{"compound": "Pb₂Hg₂SSe₃", "space_group": "No. 156", "method": "PET-OMAD-S (machine-learned potential)", "energy of formation [eV per atom]": -0.22}
{"compound": "Pb₅S₂SeTe₂", "space_group": "No. 107", "system": "+2.4% isotropic strain within the (110) plane", "method": "BLYP", "remark": "doubtful", "hole mass (harmonic mean over directions) [m_e]": 0.389}